Calculated properties

Compound, System, Theory, Remark, Maxwell-averaged electron ionisation rate coefficient ⟨σv⟩ at T_e = 2 eV [m³/s], Maxwell-averaged electron ionisation rate coefficient ⟨σv⟩ at T_e = 3 eV [m³/s], Maxwell-averaged electron ionisation rate coefficient ⟨σv⟩ at T_e = 5 eV [m³/s], Maxwell-averaged electron ionisation rate coefficient ⟨σv⟩ at T_e = 10 eV [m³/s]
gaseous TiMeF3, name: trifluoro(methyl)titanium, binary-encounter-Bethe (BEB) theory on G0W0 levels//ωB97X-D3(BJ), not checked against measurements, 6.5e-17, 7.9e-16, 7.2e-15, 4.9e-14
gaseous GaMe3(py), name: trimethyl(pyridine)gallium, binary-encounter-Bethe (BEB) theory on G0W0 levels//ωB97X-D3(BJ), not checked against measurements, 8.1e-16, 6.1e-15, 3.8e-14, 1.9e-13